DFT results

Calculations on NbO₆Pb₂Ti in P4/mmm (+2% biaxial strain in the (001) plane, other dimensions held) with DFT-PBEsol (remark: without LO-TO splitting) yield a highest Γ-point phonon frequency of 616 cm⁻¹.
With DFT-PBEsol, we obtain for GaPdSc in P6̄m2 (remark: without LO-TO splitting) a highest Γ-point phonon frequency of 233 cm⁻¹.
Calculations on NbPd₈Pt₂Ta in C2/m (+3% uniaxial strain along [100]) with DFT-PBEsol (remark: without LO-TO splitting) yield a highest Γ-point phonon frequency of 214 cm⁻¹.
Calculations on CuF₆Sn in P1̄ (-1.5% uniaxial strain along [010]) with DFT-PBEsol (remark: without LO-TO splitting) yield a highest Γ-point phonon frequency of 581 cm⁻¹.
Calculations on AsCa₂NZn in P2₁/m with DFT-r2SCAN (remark: without LO-TO splitting) yield a highest Γ-point phonon frequency of 631 cm⁻¹.
With DFT-PBEsol, we obtain for AlFeO₄ in P2₁/c (remark: not the ground state; without LO-TO splitting) a highest Γ-point phonon frequency of 770 cm⁻¹.
Calculations on AsCuLi₂S₄ in I4̄2m with DFT-r2SCAN (remark: without LO-TO splitting) yield a highest Γ-point phonon frequency of 402 cm⁻¹.
With DFT-r2SCAN, we obtain for AuSiY in P6₃mc (remark: without LO-TO splitting) a highest Γ-point phonon frequency of 322 cm⁻¹.
With DFT-r2SCAN, we obtain for Rh2PdAuNi4Ge4 in I4mm (remark: without LO-TO splitting) a highest Γ-point phonon frequency of 310 cm⁻¹.
Calculations on ScZr4Mg in Cmmm with DFT-r2SCAN (remark: without LO-TO splitting) yield a highest Γ-point phonon frequency of 257 cm⁻¹.
Calculations on CFLuN₂ in Cmcm with DFT-PBEsol (remark: without LO-TO splitting) yield a highest Γ-point phonon frequency of 2105 cm⁻¹.
With DFT-r2SCAN, we obtain for IrPt in R3̄m (remark: without LO-TO splitting) a highest Γ-point phonon frequency of 203 cm⁻¹.
Calculations on Mg₃N₂ in P3̄m1 with DFT-PBEsol (remark: without LO-TO splitting) yield a highest Γ-point phonon frequency of 538 cm⁻¹.
With SevenNet-0 (machine-learned potential), we obtain for AgInNi₂ in P6₃/mmc (remark: without LO-TO splitting) a highest Γ-point phonon frequency of 202 cm⁻¹.
With DFT (LDA), we obtain for GaIrMgZr in F4̄3m (remark: without LO-TO splitting) a highest Γ-point phonon frequency of 316 cm⁻¹.
Calculations on CGe₃Pb₄ in Amm2 with DFT-HSE06 (remark: without LO-TO splitting) yield a highest Γ-point phonon frequency of 740 cm⁻¹.